Compound, Space group, Case, Theory, Result
YSc3In2N6, Pmm2, "neutral Sc-on-In antisite (site 2 of 2), 24-atom cell, from the pure elements", SevenNet-l3i5+D3(BJ) (machine-learned potential), energy of formation -4.61 eV
Na₃AsSe₄, "P4̄2₁c, #114", -, PET-MAD-S 1.6+D3(BJ) (machine-learned potential), atomic volume 24.0 Å^3/atom
zinc-blende SnC, F-43m, "(110) surface, 7.2 Å film, hydrogen-capped", HSE06@PBE, E_vac − E_CBM 2.15 eV
AlV₂O₄, "Imma, #74", "manganese replacing vanadium (6-fold site), 1-in-8 replacement", r2SCAN meta-GGA, "lattice parameter a 5.838 Å; lattice constant b 5.805 Å; c-axis lattice parameter 8.551 Å; ⟨d_NN⟩ (dopant site, 6-fold coordination) 2.116 Å; change in cell volume per atom 0.693 %"
ordered Cs₀.₅Rb₀.₅, "P4/mmm, #123", "neutral vacancy on the cesium sublattice, supercell of 32 atoms, under cesium-rich conditions", GGA-PBE, energy of formation 0.35 eV
Pb₄PdFe, "I422, #97", -, GGA-PBEsol, lattice parameter a 6.832 Å; c-axis lattice parameter 5.729 Å
GaInCdSe₄, "I4̄, #82", -, MACE-MPA-0+D3(BJ) (machine-learned potential), bulk modulus K 37 GPa
InGaAlN3, P3m1, "neutral Ga vacancy (site 1 of 2), 36-atom cell", GGA-PBEsol, average outward displacement of the defect's nearest neighbors 0.275 Å; maximum atomic displacement in the host lattice 0.300 Å